r2SCAN+D3(BJ) predicts that a two-dimensional crystal of trigonal PbLa2I2 (P-3m1, trigonal) (2 monolayers) has a hole mass (harmonic mean over directions) of 0.565 m_e.
r²SCAN predicts that Ba2HfSe4 (I4/mmm) has a hole mass (harmonic mean over directions) of 0.772 m_e.
GGA-PBEsol predicts that monoclinic ScY7O12 (Pm, monoclinic) (remark: doubtful) has a hole mass (harmonic mean over directions) of 1.386 m_e.
GGA-PBEsol gives tetragonal MnCd4S4Se (I-4, tetragonal) a hole mass (harmonic mean over directions) of 0.205 m_e, a shear modulus (Hill average) of 16.71 GPa, a Young's modulus (Hill average) of 45.87 GPa, an elastic constant C11 of 78.60 GPa, an elastic constant C12 of 48.45 GPa and an elastic constant C13 of 53.65 GPa.
r2SCAN+rVV10 predicts that triclinic NbSeSI2 (P-1, triclinic) has a hole mass (harmonic mean over directions) of 1.451 m_e.
r²SCAN gives hexagonal AlCaAsO (P6_3mc, hexagonal) a hole mass (harmonic mean over directions) of 0.347 m_e.
r²SCAN gives Sn2Si5C (I-4) a hole mass (harmonic mean over directions) of 0.301 m_e, a shear modulus (Hill average) of 65.24 GPa, a Young's modulus (Hill average) of 159.4 GPa, an elastic constant C11 of 161.3 GPa, an elastic constant C12 of 59.58 GPa and an elastic constant C13 of 66.38 GPa.
GGA-PBEsol gives tetragonal ordered In0.2Al0.8Sb (I-4m2, tetragonal) a hole mass (harmonic mean over directions) of 0.150 m_e, a shear modulus (Hill average) of 27.10 GPa, a Young's modulus (Hill average) of 69.17 GPa, an elastic constant C11 of 93.03 GPa and an elastic constant C12 of 22.94 GPa.
rSCAN gives triclinic Ti3ZrMg4O12 (P-1, triclinic) a hole mass (harmonic mean over directions) of 0.811 m_e.
GGA-PBEsol predicts that rhombohedral KCsO8Br2 (R-3m, rhombohedral) (remark: doubtful) has a hole mass (harmonic mean over directions) of 5.804 m_e.
r²SCAN predicts that SrAl2S4 (I422) has a hole mass (harmonic mean over directions) of 1.380 m_e, a shear modulus (Hill average) of 25.52 GPa, a Young's modulus (Hill average) of 63.17 GPa, an elastic constant C11 of 60.11 GPa, an elastic constant C12 of 23.82 GPa and an elastic constant C13 of 19.86 GPa.
GGA-PBEsol predicts that orthorhombic SnGa2MgN4 (Pmm2, orthorhombic) (remark: doubtful) has a hole mass (harmonic mean over directions) of 1.208 m_e.